DFT results

At the DFT-PBE level, LaGe$_2$ in P6/mmm, no. 191 (remark: doubtful: it includes the strain energy of another functional's geometry) shows a formation enthalpy of -0.65 eV per atom.

At the r2SCAN+rVV10 level, cubic Laves phase CaAl$_2$ (remark: doubtful: it includes the strain energy of another functional's geometry) shows a formation enthalpy of -0.36 eV per atom. As measured, it has a formation enthalpy of -100 kJ/mol.

According to r2SCAN+D3(BJ), a two-dimensional structure of InS (remark: doubtful: it includes the strain energy of another functional's geometry) has a formation enthalpy of -0.71 eV per atom.

According to PW91, Ni$_2$AgCuSn$_4$ in P2/m, no. 10 (remark: doubtful: it includes the strain energy of another functional's geometry) has a formation enthalpy of -0.11 eV per atom.

At the SevenNet-l3i5 (machine-learned potential) level, CaPbCl$_4$ in R-3m, no. 166 (1/1 SL) shows a formation enthalpy of -1.78 eV per atom.

At the DFT-PBEsol level, HgZnS2 in P3m1 shows a formation enthalpy of -0.49 eV per atom.

According to PET-OMat-S (machine-learned potential), a two-dimensional structure of HfTe$_2$ (remark: doubtful: it includes the strain energy of another functional's geometry) has a formation enthalpy of -0.82 eV per atom.

According to DFT-PBE, Mg3In3Ge2 in Pm has a formation enthalpy of -0.04 eV per atom.

According to LAK, MoVS$_2$TeSe in P3m1, no. 156 (1/1 SL) (remark: doubtful: it includes the strain energy of another functional's geometry) has a formation enthalpy of -0.65 eV per atom.

According to DFT-PBEsol, In4P2SbAs in P-4m2 (1 + 1 superlattice) (remark: doubtful: it includes the strain energy of another functional's geometry) has a formation enthalpy of -0.14 eV per atom.

According to DFT-PBE, NaLaTi$_2$O$_6$ in P4/mmm, no. 123 (remark: doubtful: it includes the strain energy of another functional's geometry) has a formation enthalpy of -3.01 eV per atom.

According to MACE-MPA-0+D3(BJ) (machine-learned potential), WMoS4 in P-6m2 has a formation enthalpy of -0.97 eV per atom.

According to DFT-PBEsol, SrLaPd$_4$Ge$_4$ in P4/mmm, no. 123 (1/1 SL) (remark: doubtful: it includes the strain energy of another functional's geometry) has a formation enthalpy of -0.80 eV per atom.

At the DFT-PBE level, ScVAl$_2$Sb$_2$ in F222, no. 22 shows a formation enthalpy of -0.17 eV per atom.

At the PET-OMAD-S (machine-learned potential) level, LiLaCdAs2 in Pmmm shows a formation enthalpy of -0.74 eV per atom.

According to DFT (LDA), CuInO$_2$ in P3m1, no. 156 (remark: doubtful: it includes the strain energy of another functional's geometry) has a formation enthalpy of -1.00 eV per atom.